Calculated properties

* aqueous conversion of [Pt(C2H6NO)(H2O)2]⁺ (square planar, singlet, ligand bound by 1 alcohol O and 1 amine N) to [Pt(C2H7NO)(OH)(H2O)2]⁺ (square planar, singlet, ligand bound by 1 amine N, protonated at alcohol O), balanced by liquid water; ligand, in any protonation state: ethanolamine: ωB97M-V/SMD//B3LYP-D4 with 12 explicit outer waters and a learned potential's vibrations (remark: not checked against measurements; unsure by about 10 kJ/mol) change in standard Gibbs free energy at 25 °C 11.0 kJ mol⁻¹
* aqueous conversion of [Sc(C6H4O2)2(H2O)2]⁻ (distorted octahedral, singlet, ligand bound by 4 phenolic O) to [Sc(C6H4O2)2(H2O)3]⁻ (octahedral, singlet, ligand bound by 3 phenolic O), balanced by liquid water; ligand, in any protonation state: catecholate: LC-ωPBE-D3(BJ)/SMD//B3LYP-D4 with no outer waters (remark: not checked against measurements) change in standard Gibbs free energy at 25 °C 34.6 kJ mol⁻¹
* aqueous conversion of [Sn(C6H4O7)(H2O)]²⁻ (distorted seesaw, singlet, ligand bound by 1 alcohol O and 2 carboxyl O) to [Sn(C6H4O7)]²⁻ (trigonal pyramidal, singlet, ligand bound by 1 alcohol O and 2 carboxyl O), balanced by liquid water; ligand, in any protonation state: citrate: PBE0-D3(BJ)/SMD//B3LYP-D4 with no outer waters (remark: not checked against measurements) change in standard Gibbs free energy at 25 °C 11.3 kJ mol⁻¹
* aqueous conversion of [Ca(C4H4O6)(OH)(H2O)4]⁻ (distorted octahedral, singlet, ligand bound by 1 carboxyl O, protonated at alcohol O ×2) to [Ca(C4H3O6)(H2O)5]⁻ (pentagonal bipyramidal, singlet, ligand bound by 1 alcohol O and 1 carboxyl O, protonated at alcohol O), balanced by liquid water; ligand, in any protonation state: L-tartrate: LC-ωPBE-D3(BJ)/SMD//B3LYP-D4 with no outer waters (remark: not checked against measurements) change in standard Gibbs free energy at 25 °C 4.7 kJ mol⁻¹